wurtzite ZnSe [P63mc] by HSE03 -> theoretical band gap Eg 2.36 eV; vs lab value: band gap = 2.8 eV (wurtzite, 0 K, direct)
Hf2TiNbN4 [Pmmm, No. 47], (100)-plane biaxial strain: +2% by PET-OMat-S (machine-learned potential) -> ΔE vs. the undeformed cell 12.70 meV atom⁻¹, avg. in-plane stress (+ = tension) 9.030 GPa
wurtzite aluminium antimonide, (0001)-plane biaxial strain: -1.5% by DFT (PBEsol) -> lowest optical-branch frequency at the BZ center (negative for an imaginary mode) 42.89 1/cm
Zn2ScAl3O8 [R-3m, No. 166] by MACE-MPA-0 (machine-learned potential) -> compression modulus 180 GPa
HfNaTeSe [R3m], at 8 GPa by DFT (PBEsol) -> mean atomic volume 21.3 Å³/atom
B2 ruthenium monoaluminide, [001] axis strained uniaxially by +0.8% by DFT (PBEsol) -> density ρ 8.045 g/cm³, average distance from each atom to its closest neighbor 2.580 Å, min. Al–1NN distance 2.580 Å, maximum distance from Al to its first-shell neighbors 2.580 Å, strain averaged over the two transverse directions -0.248 %; vs lab value: unstrained RuAl (B2, Pm-3m): density = 7.95 g/cm³
Ta4AlTe4Se4 [F-43m, No. 216] by MACE-MPA-0 (machine-learned potential) (remark: without LO-TO splitting) -> highest Γ-point phonon frequency 292 1/cm
Zr4SSe6Te [P3m1, No. 156] by PBE+D3(BJ) -> mean atomic volume 24.5 Å³/atom
InBiNi2O6 [R3, No. 146] by r2SCAN meta-GGA (remark: doubtful: a missing or small moment may come from starting with too little spin, or none; without LO-TO splitting) -> highest Γ-point phonon frequency 540 1/cm
MoSiC2 [P3m1, No. 156] by DFT-LDA (remark: doubtful) -> N(E) within ~0.2 eV of EF 0.274 states/eV per atom
Zr3Ag [Pm-3m, No. 221], (001) in-plane biaxial strain of -1.5%, no out-of-plane cell relaxation by r2SCAN meta-GGA -> theoretical band gap Eg 0.00 eV
yttrium orthotantalate [P-4m2, No. 115] by MS2 -> mh* (harmonic average over directions) 1.358 m_0